Computed values

| formula | space group | method | ΔH_f [eV atom⁻¹] |
|---|---|---|---|
| NaSr2CsCl6 | R3, rhombohedral | PET-OMAD-S (machine-learned potential) | -2.27 |
| Co4PtAl5 | P4/mmm, tetragonal | r²SCAN | -0.62 |